Q: What does r2SCAN meta-GGA give for AgAsS2O8 [R-3]?
A: The splitting of the top two valence bands is 0.32 eV.

Q: What does r2SCAN+rVV10 give for W3MoTe6Se2 [P3m1]?
A: The splitting of the top two valence bands is 0.11 eV.